Calculated properties

Q: What does DFT (PBEsol) give for NbMo2Pt2Ga6 [Cm] (on the lattice of NbMo2Pt2Al6)?
A: The mean density of states in a window of roughly ±0.4 eV centred on E_F is 0.611 states/eV per atom.

Task: estimate the rMS-RPBEl result for NbMoO5 [Pmma].
Answer: mean density of states in a window of roughly ±0.4 eV centred on E_F 0.272 states/eV per atom

Task: estimate the HSE06 hybrid DFT result for Ag4InGa [Cmcm] (-1% biaxial strain in the (100) plane).
Answer: mean density of states in a window of roughly ±0.4 eV centred on E_F 0.195 states/eV per atom, ΔE vs. the undeformed cell 1.895 meV per atom and average in-plane stress (tensile positive) -1.693 GPa

Q: What does HSE06 hybrid DFT give for La8P4Se2S [C2/m] (-1.6% [010] uniaxial strain)?
A: The mean density of states in a window of roughly ±0.4 eV centred on E_F is 0.420 states/eV per atom, the ΔE vs. the undeformed cell is 3.678 meV per atom and the σ (uniaxial, tension positive) is -2.632 GPa.

Q: What does OFR2 give for Au8Ag3 [C2/m] ((001) biaxial strain, ε = -3%)?
A: The mean density of states in a window of roughly ±0.4 eV centred on E_F is 0.264 states/eV per atom.

Task: estimate the HSE06 hybrid DFT result for Sn9Si7 [P3m1] (at 2 GPa).
Answer: mean density of states in a window of roughly ±0.4 eV centred on E_F 0.107 states/eV per atom

Q: What does DFT (PBEsol) give for TiPdGe [Pnma] (-0.5% [001] uniaxial strain) (remark: doubtful: the average over energy may be far from the value at the Fermi level itself, and can even change the other way)?
A: The mean density of states in a window of roughly ±0.4 eV centred on E_F is 0.467 states/eV per atom.

Task: estimate the r2SCAN meta-GGA result for Ni5Co2Pt4 [Cm] (on the lattice of Ni5Co2Cu4).
Answer: mean density of states in a window of roughly ±0.4 eV centred on E_F 0.897 states/eV per atom, electron spin polarization in an energy window around E_F -59.55 % and maximum spin magnetic moment on a single atom 1.985 Bohr magnetons

Task: estimate the SCAN+rVV10 result for Nb3Mo13 [Amm2] (remark: doubtful).
Answer: mean density of states in a window of roughly ±0.4 eV centred on E_F 0.464 states/eV per atom

Q: What does r2SCAN meta-GGA give for Ni6Cu5Al [Immm] (-1% [010] uniaxial strain)?
A: The mean density of states in a window of roughly ±0.4 eV centred on E_F is 1.010 states/eV per atom, the ΔE vs. the undeformed cell is 0.248 meV per atom and the σ (uniaxial, tension positive) is -0.611 GPa.

Q: What does BEEF-vdW give for LiZrCoPb [P42/mmc]?
A: The mean density of states in a window of roughly ±0.4 eV centred on E_F is 0.442 states/eV per atom, the electron spin polarization in an energy window around E_F is -25.91 % and the maximum spin magnetic moment on a single atom is 0.749 Bohr magnetons.

Task: estimate the HSE06 hybrid DFT result for NiAg2Cu2Ir2 [P1] (P1 atomic arrangement with 46% mixed pairs).
Answer: mean density of states in a window of roughly ±0.4 eV centred on E_F 0.458 states/eV per atom

Q: What does r2SCAN meta-GGA give for Zr4ZnCd [P4/nmm]?
A: The mean density of states in a window of roughly ±0.4 eV centred on E_F is 0.883 states/eV per atom.

Q: What does DFT (PBEsol) give for WIr2Co [I4/mmm] (spins up-up-down-down)?
A: The mean density of states in a window of roughly ±0.4 eV centred on E_F is 0.919 states/eV per atom, the maximum spin magnetic moment on a single atom is 1.002 Bohr magnetons and the relative energy vs. the run started with all spins parallel is 15.22 meV per Co atom.

Task: estimate the r2SCAN meta-GGA result for CuAu3Ag2In4Sn2 [Amm2] (remark: doubtful: the k-mesh, or the interpolation on it, may be too coarse).
Answer: mean density of states in a window of roughly ±0.4 eV centred on E_F 0.389 states/eV per atom and energy relative to the Fmm2 ordering 4.010 meV per atom

Task: estimate the DFT (PBEsol) result for AuSnSb [P-43m] (remark: doubtful).
Answer: mean density of states in a window of roughly ±0.4 eV centred on E_F 0.336 states/eV per atom and energy relative to the F-43m ordering 3.451 meV per atom

Q: What does DFT (PBEsol) give for Zr3As4 [I-43d] (-2.4% uniaxial strain along [001], other dimensions held)?
A: The mean density of states in a window of roughly ±0.4 eV centred on E_F is 0.267 states/eV per atom, the ΔE vs. the undeformed cell is 8.337 meV per atom and the σ (uniaxial, tension positive) is -6.031 GPa.

Q: What does r2SCAN meta-GGA give for Sc4GeSe3 [Pmmm]?
A: The mean density of states in a window of roughly ±0.4 eV centred on E_F is 0.430 states/eV per atom and the energy relative to the I4/mmm ordering is 10.52 meV per atom.

Task: estimate the DFT (PBEsol) result for CuCoSnSe4 [Imma] (keeping the CuCoSnS4 lattice).
Answer: mean density of states in a window of roughly ±0.4 eV centred on E_F 0.304 states/eV per atom, Voigt–Reuss–Hill shear modulus 30.10 GPa, VRH Young's modulus 85.15 GPa, ν_H 0.414, polycrystalline longitudinal elastic wave velocity v_l 5.195 km s⁻¹ and polycrystalline transverse sound velocity 1.988 km s⁻¹

Q: What does r²SCAN-L give for PbAsSe [Pnna]?
A: The mean density of states in a window of roughly ±0.4 eV centred on E_F is 0.401 states/eV per atom.

Task: estimate the r2SCAN meta-GGA result for Ag4Ga4SeSTe6 [Pm] (keeping the In4Ga4SeSTe6 lattice).
Answer: mean density of states in a window of roughly ±0.4 eV centred on E_F 0.288 states/eV per atom

Q: What does HSE06 hybrid DFT give for Ca3V2O7 [I4/mmm]?
A: The mean density of states in a window of roughly ±0.4 eV centred on E_F is 0.214 states/eV per atom.

Q: What does r²SCAN+SOC give for Sr4Pd8Bi3Sb [Fmm2] ((010) biaxial strain, ε = -1.5%)?
A: The mean density of states in a window of roughly ±0.4 eV centred on E_F is 0.448 states/eV per atom.

Q: What does OFR2 give for C2H4Sb4 [P21/c]?
A: The mean density of states in a window of roughly ±0.4 eV centred on E_F is 0.151 states/eV per atom.

Task: estimate the optB88-vdW result for CoIr4Fe3 [I4/mmm].
Answer: mean density of states in a window of roughly ±0.4 eV centred on E_F 1.268 states/eV per atom, electron spin polarization in an energy window around E_F 1.06 % and maximum spin magnetic moment on a single atom 2.105 Bohr magnetons

Task: estimate the r2SCAN meta-GGA result for Co3Pt4Cu5 [P3m1] (-0.75% [11-20] uniaxial strain).
Answer: mean density of states in a window of roughly ±0.4 eV centred on E_F 0.644 states/eV per atom, electron spin polarization in an energy window around E_F -30.17 %, maximum spin magnetic moment on a single atom 2.098 Bohr magnetons, ΔE vs. the undeformed cell 0.645 meV per atom and σ (uniaxial, tension positive) -2.238 GPa

Q: What does DFT-LDA give for Mn2AlSi [I4/mmm] (ferromagnetic order)?
A: The mean density of states in a window of roughly ±0.4 eV centred on E_F is 0.729 states/eV per atom, the electron spin polarization in an energy window around E_F is -36.67 % and the maximum spin magnetic moment on a single atom is 1.869 Bohr magnetons.

Q: What does DFT (PBEsol) give for FePt3Pd12 [P4/mmm] (at 10 GPa)?
A: The mean density of states in a window of roughly ±0.4 eV centred on E_F is 1.361 states/eV per atom, the electron spin polarization in an energy window around E_F is -6.95 % and the maximum spin magnetic moment on a single atom is 3.212 Bohr magnetons.

Task: estimate the r²SCAN+D3(BJ) result for Sn4SeS3Te4 [Cm].
Answer: mean density of states in a window of roughly ±0.4 eV centred on E_F 0.177 states/eV per atom

Task: estimate the vdW-DF-C09 result for Ni7Ge2Si2 [P3m1].
Answer: mean density of states in a window of roughly ±0.4 eV centred on E_F 0.526 states/eV per atom

Q: What does r2SCAN meta-GGA give for Ir4SiGe [Pmn21]?
A: The mean density of states in a window of roughly ±0.4 eV centred on E_F is 0.482 states/eV per atom, the Voigt–Reuss–Hill shear modulus is 105.8 GPa, the VRH Young's modulus is 282.6 GPa, the ν_H is 0.336, the polycrystalline longitudinal elastic wave velocity v_l is 4.960 km s⁻¹ and the polycrystalline transverse sound velocity is 2.468 km s⁻¹.

Q: What does r2SCAN meta-GGA give for FeCo3 [P4/mmm] (on the lattice of FeRu3)?
A: The mean density of states in a window of roughly ±0.4 eV centred on E_F is 1.046 states/eV per atom, the electron spin polarization in an energy window around E_F is -36.42 % and the maximum spin magnetic moment on a single atom is 3.144 Bohr magnetons.